Computed values

DFT-r2SCAN predicts that a two-dimensional crystal of W2MoReSe4S4 (remark: doubtful: it includes the strain energy of another functional's geometry) has a mixing enthalpy ΔH_mix with respect to W2MoReS8 and W2MoReSe8 in the same 2D structure of -7.335 meV per atom. MACE-MPA-0 (machine-learned potential) predicts that a two-dimensional crystal of W2MoReSeS7 has a mixing enthalpy ΔH_mix with respect to W2MoReS8 and W2MoReSe8 in the same 2D structure of -3.638 meV per atom.